Calculated properties

We ran DFT (LDA) on C-site B in 3R β-CuCNS (R3m) (substitution level 1/13) (remark: doubtful) and found that its total magnetic moment per cell is 0.000 Bohr magnetons and its largest on-site spin moment is 0.000 Bohr magnetons.
When Sb-site Bi in In1 Sb2 Ti6 (P-62m) (x_Bi = 25%) is calculated with TM, the DOS near EF (about ±0.4 eV) is 0.797 states/eV per atom.